Within PET-OMat-S (machine-learned potential), ordered AlAs0.5P0.5 [P3m1, No. 156] is found to have an elastic constant C44 of 36.39 GPa, a Poisson's ratio (Hill average) of 0.257, a Vickers hardness (empirical estimate) of 6.538 GPa, a longitudinal speed of sound in a polycrystal of 6.651 km/s, a transverse speed of sound in a polycrystal of 3.803 km/s and an elastic Debye temperature of 447.8 K.